Calculated properties

Sn₄AsI₂Br₃ (C2/m)
functional: DFT-LDA
remark: doubtful: it includes the strain energy of another functional's geometry
mixing energy relative to Sn₄AsI₅ and Sn₄AsBr₅ in the C2/m structure: -0.357 meV atom⁻¹